Computed values

crystal  space group  system  theory  remark  result
Au3O8Sb3Sr2  R32, #155  -  SevenNet-0 (machine-learned potential)  -  average volume per atom 16 A^3/atom
Hf3N4Nb  C2/m, #12  (010) in-plane biaxial strain of +2.4%, no out-of-plane cell relaxation  PBEsol  doubtful  strain energy per atom 25.25 meV/atom